compound	symmetry	case	theory	average outward displacement of the defect's nearest neighbors [Å]	max. displacement of host atoms [Å]
LiAlO2	P41212	neutral Al vacancy, 32-atom cell	DFT (PBEsol)	0.174	0.314
CdZn2O3	P3m1, No. 156	neutral O vacancy (next to 3 Cd and 1 Zn), supercell size: 24 atoms	DFT (PBE)	-0.144	0.272